{"compound": "CrB-type yttrium monosilicide", "method": "r²SCAN", "elongation of the equilibrium shape": 1.12, "flatness of the equilibrium shape": 1.05, "share of the equilibrium shape on its main form of face [%]": 63, "mean surface energy of the equilibrium shape [J/m²]": 1.17, "formation energy of a 5 nm particle [eV per atom]": -0.686, "sphericity of the equilibrium shape": 0.89}